Task: estimate the LDA (VWN) result for tetragonal VN (vanadium(III) nitride) (#129).
Answer: N(EF) 0.778 states/eV per atom and average vF 4.523 10⁵ m/s

Task: estimate the DFT (LDA) result for tetragonal SrCuNiAs₂ (#119) (ε_[100] = -1.5%, uniaxial).
Answer: N(EF) 0.396 states/eV per atom

Task: estimate the DFT-PBE result for rhombohedral Zr₃O (#167).
Answer: N(EF) 0.394 states/eV per atom

Task: estimate the DFT-PBEsol result for hexagonal Mg₆BSi₂ (#189).
Answer: N(EF) 0.211 states/eV per atom

Q: What does DFT-PBE give for tetragonal Ti₂Fe₄SnC (#123) ((100) biaxial strain, ε = -3.6%)?
A: The N(EF) is 0.118 states/eV per atom.

Q: What does DFT-PBE give for ScTi4AlN2 (P-6m2)?
A: The N(EF) is 0.713 states/eV per atom.

Task: estimate the DFT-PBEsol result for Ga2PSb (R3m) (on the lattice of In2PSb).
Answer: N(EF) 0.077 states/eV per atom

Task: estimate the PBEsol+U result for tetragonal Pb₂BiNbO₆ (#123).
Answer: N(EF) 0.210 states/eV per atom

Task: estimate the DFT-PBEsol result for hexagonal NbSiC₂ (#186) (at p = 6 GPa).
Answer: N(EF) 0.444 states/eV per atom

Task: estimate the DFT (LDA) result for orthorhombic BaSi (barium monosilicide) (#63) (cell parameters taken from BaGe).
Answer: N(EF) 0.303 states/eV per atom

Q: What does DFT (r2SCAN) give for tetragonal Ca₂TiVO₆ (#123) (remark: doubtful)?
A: The N(EF) is 0.188 states/eV per atom and the maximum site-projected spin moment is 0.742 Bohr magnetons.

Q: What does DFT (r2SCAN) give for PtAu3Bi2Sn2 (P3m1) (at 2 GPa)?
A: The N(EF) is 0.407 states/eV per atom.

Task: estimate the LAK result for tetragonal BaCaTiNbO₆ (#99) (at p = 15 GPa).
Answer: N(EF) 0.198 states/eV per atom

Q: What does DFT (LDA) give for monoclinic TiMoSe₄ (#10) (remark: doubtful)?
A: The N(EF) is 0.615 states/eV per atom.

Q: What does DFT (LDA) give for a nanosheet of CdSiS₃?
A: The N(EF) is 0.325 states/eV per atom.

Task: estimate the DFT (LDA) result for tetragonal HfCoNiSi₂ (#119).
Answer: N(EF) 0.804 states/eV per atom and maximum site-projected spin moment 0.001 Bohr magnetons

Q: What does DFT-PBEsol give for L10 NiFe (#123)?
A: The N(EF) is 0.627 states/eV per atom, the average vF is 4.705 10⁵ m/s, the spin polarisation near the Fermi level is -28.96 % and the maximum site-projected spin moment is 2.541 Bohr magnetons.
Experiment gives Fe0.5Ni0.5 (alloy, Fm-3m) an ordered moment of 2.6 μB (for Fe, neutron diffraction and magnetometry).

Task: estimate the WC result for orthorhombic Ta₄C₃N (#42) (strained +3.38% in shear between [100] and [010]).
Answer: N(EF) 0.610 states/eV per atom

Task: estimate the DFT-PBE result for cubic CoPdCuIn (#216) (at p = 4 GPa).
Answer: N(EF) 1.628 states/eV per atom, average vF 1.705 10⁵ m/s, spin polarisation near the Fermi level -78.21 % and maximum site-projected spin moment 1.480 Bohr magnetons

Task: estimate the TPSS result for rhombohedral ordered In₀.₅Ga₀.₅Bi (#160).
Answer: N(EF) 0.106 states/eV per atom

Task: estimate the RPBE result for TiVSi2 (Cmmm) (at 12 GPa).
Answer: N(EF) 0.643 states/eV per atom and average vF 3.301 10⁵ m/s

Q: What does LAK give for MAX-phase Ti₂CGe (ε_[0001] = -0.75%, uniaxial) (remark: doubtful)?
A: The N(EF) is 0.356 states/eV per atom.

Task: estimate the DFT-PBEsol result for tetragonal barium iron arsenide (#139) (remark: doubtful).
Answer: N(EF) 0.623 states/eV per atom

Task: estimate the DFT-PBEsol result for monoclinic PdPtGeSi (#6).
Answer: N(EF) 0.256 states/eV per atom

Q: What does DFT-PBEsol give for trigonal AlGa₃N₂P₂ (#156) ((0001) biaxial strain, ε = +0.8%)?
A: The N(EF) is 0.104 states/eV per atom, the E(ε) − E(0) is 1.351 meV atom⁻¹ and the average in-plane stress (tensile positive) is 1.709 GPa.

Task: estimate the DFT (r2SCAN) result for rhombohedral Al₄C₂Si (#160).
Answer: N(EF) 0.399 states/eV per atom

Q: What does DFT-PBEsol give for orthorhombic PdAuSn₈ (#21) (at p = 2 GPa) (remark: doubtful)?
A: The N(EF) is 0.454 states/eV per atom.

Task: estimate the PW91 result for orthorhombic Li₂In₃Sn₂Pb (#47).
Answer: N(EF) 0.454 states/eV per atom

Q: What does DFT-PBE give for orthorhombic LaPtInSi₂ (#25) (uniaxial [100] strain of +2%, laterally clamped)?
A: The N(EF) is 0.376 states/eV per atom, the E(ε) − E(0) is 3.200 meV atom⁻¹ and the uniaxial stress σ (positive in tension) is 2.503 GPa.

Q: What does DFT-PBEsol give for monoclinic Cd₅Ga₃ (#12) (cell parameters taken from Tl₅Ga₃) (remark: doubtful)?
A: The N(EF) is 0.420 states/eV per atom.

Task: estimate the DFT-PBEsol result for rhombohedral TaTiSi₂ (#166).
Answer: N(EF) 0.649 states/eV per atom and average vF 4.705 10⁵ m/s

Q: What does vdW-DF2 give for TiNi (P4/nmm)?
A: The N(EF) is 1.061 states/eV per atom and the average vF is 2.172 10⁵ m/s.